crystal & case & functional & remark & IR band intensity per simulation cell (sum over both field directions parallel to the surface) [km/mol] \\
\hline
α-cristobalite SiO2(101) with 4.9 single silanols per nm² & band of the Si-O stretch of OH bonded to Si (mixed with the motion of the slab's own bonds; one mode per cell) at the reacting site after the step O-HfCl3* + H2 → O-HfHCl2* + HCl (earlier: HfCl4 binds at O-H and loses Cl as HCl), 1.6 nm² cell & PBEsol & not checked against measurements; the product may have lower forms; rough, from few k-points & 34 \\